## monoclinic KAm(NH$_2$)$_4$ (space group C2/c, #15)
r2SCAN results
electron m* at 9° relative to the c axis: 3.1 m0
effective mass of electrons along the crystallographic b axis: 15 m0
effective electron mass at 9° to the a* axis: 18 m0

## rhombohedral Li$_2$YInBr$_6$ (space group R3, #146)
r2SCAN+rVV10 results
effective mass of electrons in the (001) plane: 4.9 m0
electron effective mass along c: 6.1 m0